crystal & symmetry & case & method & result & expt. \\
\hline
Sc$_{2}$SnSe$_{5}$ & #8 & - & r2SCAN+rVV10 & volume 25 Å³ per atom & - \\
Mn$_{5}$Fe$_{2}$S$_{8}$ & #3 & - & r²SCAN & bulk modulus 48 GPa & - \\
MnNi$_{2}$ & #139 & compare: mixture & RPBE & volume in RPBE 11.77 Å³ per atom; formation energy in RPBE -0.111 eV per atom; largest moment on an atom in RPBE 3.14 μB & - \\
AgNbSiS4 & R-3m & - & r2SCAN+rVV10 & magnetic moment 0.0 μB per atom & - \\
Co$_{2}$InAlO$_{6}$ & #14 & - & r2SCAN+U & formation energy -1.9 eV per atom & - \\
MoNi & #129 & - & r²SCAN & density 9.87 g/cm³; energy above competing phases 97 meV/atom; cohesive energy 5.08 eV/atom; states at Fermi level 0.81 per eV per atom & - \\
alpha-aluminum fluoride & - & - & the RPA on formation and cohesion (on r2SCAN's orbitals) & formation energy by the RPA -3.85 eV per atom; cohesive energy by the RPA 5.20 eV per atom & formation enthalpy -1510.4 kJ/mol (hexagonal, 298 K), cohesive energy 2067.5 kJ/mol, or 5.3571 eV per atom (298.15 K, enthalpy of atomisation at 298 K) \\
Zn$_{3}$TeSe$_{2}$O$_{4}$ & #1 & without spin polarization & r2SCAN+rVV10 & formation energy -1.1 eV per atom & - \\